Computed values

When CsKRuI₆ [F4̄3m] (superlattice, 1/1 stacking) is calculated with HSE12s (remark: doubtful: the run may have ended in a false, metastable or unconverged electronic or spin state), the theoretical electronic band gap is 0.00 eV.

We ran r2SCAN on CsKRbAu₃As₂ [R3m] (superlattice, 1/1 stacking) and found that its mean atomic volume is 30.2 Å³/atom.

We ran HSE06 on ZrS₂ (zirconium disulfide) [Fm3̄m] and found that its theoretical electronic band gap is 0.60 eV. Experimentally, ZrS2 (P-3m1) has a band gap of 1.82 eV.

We ran r2SCAN on Y2Fe2In [Cmmm] and found that its a is 3.697 Å, its cell length b is 13.54 Å, its c lattice constant is 4.140 Å, its crystal density is 6.481 g/cc, its mean NN distance is 2.573 Å and its Fe–neighbour distance averaged over the 2 closest atoms is 2.098 Å.

We ran HSE06 on Fe₆Sc₂N [P4/mmm] and found that its largest single-site spin moment (m_max) is 2.666 Bohr magnetons.

We ran PBEsol on TiAuGeSi [P4/nmm] and found that its formation energy per atom is -0.33 eV atom⁻¹.

We ran LAK on TaTiCo₂Pt₂Al₂ [Pmm2] (superlattice, 1/1 stacking) and found that its N(E) within ~0.4 eV of E_F is 0.684 states/eV per atom.

We ran PET-OMat-S (machine-learned potential) on RhPt₂AlGa [Cmmm] (superlattice, 2/2 stacking) and found that its mean atomic volume is 15.0 Å³/atom.